Relaxed structures from a DFT study of Na on Ge's site in GeSi3 (P-4m2)

They can include metastable forms and reference structures, such as a clean host or a free molecule. Learned potentials proposed many of the starting structures, and made any amorphous part.

A periodic cell (Ge11NaSi36, charge -3), relaxed in DD-RSH-CAM:
48
Lattice="-3.8855 -7.7711 -5.4926 3.8855 -7.7711 5.4926 -7.7711 3.8855 5.4926" pbc="T T T"
Si -5.773 -5.733 -2.794
Si -1.994 -5.72 -2.773
Si -5.825 -7.674 -1.451
Si -1.916 -7.679 -1.463
Si -1.949 -11.654 -1.448
Si -5.832 -3.825 -1.418
Si -1.918 -3.789 -1.448
Ge -7.818 -3.82 -0.088
Ge -0.04 -11.829 0.014
Ge -7.766 -7.736 -0.023
Ge -3.861 -7.743 -0.046
Ge -3.857 -3.844 -0.033
Na -0.009 -0.88 0.451
Si 0.02 -13.818 1.347
Si 0.003 -9.818 1.316
Si -7.781 -5.754 1.349
Si 0.013 -5.838 1.323
Si -3.882 -1.88 1.338
Si -3.89 -9.685 1.375
Si -3.874 -5.8 1.37
Si -7.814 -1.915 1.383
Si 0.008 -2.995 2.176
Si -5.82 -9.701 2.723
Si -1.922 -9.678 2.702
Si 1.886 -9.622 2.715
Si -5.837 -5.796 2.715
Si -1.917 -5.795 2.706
Si 1.91 -5.827 2.716
Si -5.828 -1.891 2.69
Si -9.663 -5.778 2.776
Si -1.991 -1.881 2.761
Si -5.812 -3.844 4.049
Si -5.793 0.085 3.995
Si -5.968 -11.578 4.11
Si -5.884 -7.754 4.065
Si -1.957 -7.735 4.051
Si 2.095 -7.726 4.073
Si -1.961 -3.85 4.061
Ge 0.061 -7.739 5.358
Ge -7.737 -0.003 5.415
Ge -3.92 -7.739 5.461
Ge -7.761 -3.946 5.459
Ge -3.892 -3.894 5.513
Ge -0.004 -3.872 5.475
Si -3.903 -5.831 6.921
Si 0.029 -5.839 6.852
Si -3.901 -1.916 6.884
Si -1.895 -5.701 8.201

A periodic cell (Ge11NaSi36, charge -1, net moment 2 μB), relaxed in DD-RSH-CAM:
48
Lattice="-3.8855 -7.7711 -5.4926 3.8855 -7.7711 5.4926 -7.7711 3.8855 5.4926" pbc="T T T"
Si -5.819 -5.769 -2.775
Si -1.961 -11.627 -1.44
Si -5.831 -7.705 -1.433
Si -1.921 -7.709 -1.435
Si -5.851 -3.835 -1.421
Si -1.959 -3.817 -1.428
Ge -3.9 -11.624 -0.021
Ge -7.782 -7.729 -0.029
Ge -3.871 -7.736 -0.032
Ge -3.891 -3.854 -0.013
Ge -7.836 -3.834 -0.048
Na 0.02 -0.742 0.559
Si 0.011 -5.798 1.334
Si 0.021 -13.572 1.413
Si 0.013 -9.754 1.352
Si -3.883 -9.679 1.377
Si -7.779 -5.776 1.365
Si -3.874 -5.803 1.385
Si -7.785 -1.903 1.374
Si -3.878 -1.89 1.351
Si 0.001 -2.974 2.151
Si -5.841 -9.658 2.694
Si -1.926 -9.683 2.71
Si 1.919 -9.668 2.729
Si -5.831 -5.781 2.713
Si -1.914 -5.787 2.712
Si -9.707 -1.877 2.74
Si -5.82 -1.897 2.696
Si -9.664 -5.775 2.773
Si -2.001 -1.906 2.78
Si -5.91 -11.577 4.025
Si -5.843 -7.733 4.049
Si -1.92 -7.735 4.045
Si 2.069 -7.705 4.034
Si -5.812 0.068 4.005
Si -1.98 -3.862 4.086
Si -5.819 -3.842 4.05
Ge -3.885 -7.741 5.448
Ge 0.078 -7.73 5.409
Ge -7.759 0.034 5.399
Ge -7.785 -7.828 5.454
Ge -7.752 -3.902 5.471
Ge -3.911 -3.885 5.513
Si -3.913 -5.829 6.893
Si 0.011 -5.802 6.854
Si -3.911 -1.905 6.863
Si -1.937 -5.751 8.189
Si -5.849 -1.892 8.201
